Calculated properties

tetragonal Cr₂Pd₉In [P4/mmm, no. 123]; DFT (r2SCAN); formation energy per atom: -0.3 eV atom⁻¹
orthorhombic CsRb₄I₅ [Immm, no. 71]; r2SCAN+rVV10; formation energy per atom: -1.7 eV atom⁻¹
orthorhombic Sr₂GaZrS₅ [Cmc2₁, no. 36]; DFT (r2SCAN); formation energy per atom: -1.8 eV atom⁻¹
monoclinic BiBO₃ [P2/c, no. 13]; DFT (r2SCAN); formation energy per atom: -2.0 eV atom⁻¹